First-principles data

La3Pt7Ag2 (C2/m)
functional: SG4
D(E) averaged from about 0.4 eV below to about 0.4 eV above E_F: 0.574 states/eV per atom

C5 Nb1 Ta2 V2(110) surface (I4/mmm), 8.7 Å slab
functional: PBEsol
vacuum work function: 3.85 eV

Hf2InTe4 (P2/m), Nb substituting for Hf (site 1 of 2), 1 in 8
functional: r2SCAN
D(E) averaged from about 0.4 eV below to about 0.4 eV above E_F: 0.349 states/eV per atom

SiGe5N8 (Pm), neutral Ge vacancy (site 3 of 5), 28-atom cell
functional: r2SCAN
average displacement of first-nearest-neighbor atoms away from the defect site: 0.087 Å
largest host-atom relaxation distance: 0.309 Å

C5 Hf1 Nb1 Ti3(110) surface (I4mm), 6.6 Å slab
functional: r²SCAN+D3(BJ)-ATM+SOC
D(E) averaged from about 0.2 eV below to about 0.2 eV above E_F: 0.170 states/eV per atom

Cr1 N3 Ta1 Ti2 (C2/m)
functional: PBEsol
net magnetic moment μ: 0.06 μB per atom

Co1 Cu2 La8 (C2/m), Cd_Cu center, site fraction 1/6
functional: HSE06
D(E) averaged from about 0.4 eV below to about 0.4 eV above E_F: 0.913 states/eV per atom

magnesium monoxide(11-20) surface (P6₃mc), 8.1 Å slab
functional: HSE06
theoretical band-gap energy: 4.45 eV
observed: bulk MgO (Fm-3m): band gap = 7.7 eV (direct, optical)

La3Ir4P4 (Immm), neutral N interstitial, 33-atom cell
functional: r2SCAN
largest host-atom relaxation distance: 0.252 Å

Nb2 Pd1 Se6 (C2/m), neutral V_Se center (site 2 of 3), 27-atom host supercell, chemical potentials taken from the elemental phases
functional: r²SCAN+rVV10
defect formation energy: 2.30 eV

Cd3 S3 Se1 Zn1 (Cm), Ga_Zn center, site fraction 1/4
functional: LDA
remark: doubtful: it includes the strain energy of another functional's geometry
substitution energy E_sub: 0.97 eV

D03-ordered triiron aluminide, Au_Al center, site fraction 1/8
functional: SevenNet-l3i5 (machine-learned potential)
substitution energy E_sub: 1.87 eV

MoRhPt (I4mm), (110) surface, 5.8 Å film
functional: BEEF-vdW
vacuum work function: 5.10 eV

S3 Sc2 Y1 (P-3m1)
functional: HSE06
D(E) averaged from about 0.4 eV below to about 0.4 eV above E_F: 0.434 states/eV per atom

C3 Mo2 Ta2(010) surface (C2/m), 4.6 Å slab
functional: AM05
remark: doubtful
D(E) averaged from about 0.2 eV below to about 0.2 eV above E_F: 0.584 states/eV per atom

BaLaTe2 (P4/mmm), Se substituting for Te (next to 4 Ba and 2 La), 1 in 16
functional: r²SCAN+SOC
D(E) averaged from about 0.4 eV below to about 0.4 eV above E_F: 0.555 states/eV per atom